Within r2SCAN, Zn substituting for Cu (site 1 of 3) in Pt3Cu5 in Cmmm (1 in 20) is found to have a density of states within about 0.4 eV of the Fermi level of 0.608 states/eV per atom.
Within PBEsol, Hf substituting for Ti (14-fold site) in Ti4Ru5Al in P4/mmm (25% Hf) is found to have a density of states within about 0.4 eV of the Fermi level of 0.302 states/eV per atom.
Sn4As3S in Cmmm was studied in PBEsol, where its density of states within about 0.4 eV of the Fermi level equals 0.421 states/eV per atom.
Substitutional iron on the aluminum site in cubic Al2CuNi in Fm-3m, #225 (1 in 16) was studied in PBEsol, where its density of states within about 0.4 eV of the Fermi level equals 0.320 states/eV per atom, its spin polarisation near the Fermi level equals -12.24 %, its net spin moment of the cell equals 2.984 μB and its largest spin moment on one atom equals 2.576 μB.
A neutral missing niobium atom in trigonal WNbTe4 in P-3m1, #164 (48-atom cell) was studied in rVV10 (remark: doubtful: the cells may differ in a second way, such as a distortion that only some of them made, so their differences needn't come from the stated change), where its density of states within about 0.4 eV of the Fermi level equals 0.454 states/eV per atom.
Within PBEsol, tetragonal MnZnAsO in P4mm, #99 (remark: doubtful) is found to have a density of states within about 0.4 eV of the Fermi level of 0.372 states/eV per atom.
La2TiIr4Ge3 in P-4m2 was studied in AM05, where its density of states within about 0.4 eV of the Fermi level equals 0.671 states/eV per atom.
Within LDA, substitutional germanium on the sulfur site in 2H-NbS2 (1 in 16) is found to have a density of states within about 0.4 eV of the Fermi level of 0.569 states/eV per atom.
Within r2SCAN, a neutral Rb vacancy in RbEuO2 in R-3m (28-atom cell) is found to have a density of states within about 0.4 eV of the Fermi level of 0.378 states/eV per atom, a spin polarisation near the Fermi level of 100 %, a net spin moment of the cell of 41 μB and a largest spin moment on one atom of 5.900 μB.
Within HSE06, Ta2MnFe7Cd2 in Pm is found to have a density of states within about 0.4 eV of the Fermi level of 0.486 states/eV per atom, a spin polarisation near the Fermi level of -33.15 % and a largest spin moment on one atom of 3.316 μB.
Substitutional antimony on the silicon site (8-fold site) in tetragonal AlPt4Sc2Si3 in P-4m2, #115 (1 in 12) was studied in r²SCAN+SOC, where its density of states within about 0.4 eV of the Fermi level equals 0.475 states/eV per atom.
Within PBEsol, triclinic CrSi4P4 in P1, #1 is found to have a density of states within about 0.4 eV of the Fermi level of 0.225 states/eV per atom and a largest spin moment on one atom of 1.792 μB.
A neutral Al vacancy (site 2 of 2) in RhNiCu2Al4 in Amm2 (32-atom cell) was studied in LDA, where its density of states within about 0.4 eV of the Fermi level equals 0.332 states/eV per atom.
Within mBEEF, tetragonal Ni3IrY2As4 in P-4m2, #115 is found to have a density of states within about 0.4 eV of the Fermi level of 0.472 states/eV per atom.
hexagonal Hf5Ge3 in P6_3/mcm, #193 was studied in BEEF-vdW, where its density of states within about 0.4 eV of the Fermi level equals 0.510 states/eV per atom.
Within HSE06, cubic Al2Sc6O in Fm-3m, #225 is found to have a density of states within about 0.4 eV of the Fermi level of 0.797 states/eV per atom.
Mg6LaSc in P4/mmm was studied in HSE06, where its density of states within about 0.4 eV of the Fermi level equals 0.435 states/eV per atom.
Within PBEsol, substitutional cobalt on the iron site (site 1 of 3) in orthorhombic Ni11PdPtFe3 in Pmm2, #25 (1 in 6) is found to have a density of states within about 0.4 eV of the Fermi level of 1.103 states/eV per atom, a spin polarisation near the Fermi level of -56.47 %, a net spin moment of the cell of 31.33 μB and a largest spin moment on one atom of 2.940 μB.
Within vdW-DF-cx, TiV3N2 in Imma is found to have a density of states within about 0.4 eV of the Fermi level of 0.823 states/eV per atom.
Within HSE06, substitutional silicon on the aluminum site in tetragonal Al2CuRh3 in P4/mmm, #123 (1 in 8) is found to have a density of states within about 0.4 eV of the Fermi level of 0.304 states/eV per atom.
Within r²SCAN+rVV10+SOC, monoclinic Au4Pd3Sc2 in C2/m, #12 is found to have a density of states within about 0.4 eV of the Fermi level of 0.442 states/eV per atom.
orthorhombic Ni3RhCa2Sb4 in C222, #21 was studied in HSE03, where its density of states within about 0.4 eV of the Fermi level equals 0.452 states/eV per atom.
TaZnAl2 in P4/mmm was studied in r²SCAN+D3(BJ)-ATM, where its density of states within about 0.4 eV of the Fermi level equals 0.372 states/eV per atom.
Within r²SCAN+D3(BJ)+SOC, substitutional silicon on the tin site in trigonal SnIr in P-3m1, #164 (1 in 18) is found to have a density of states within about 0.4 eV of the Fermi level of 0.410 states/eV per atom.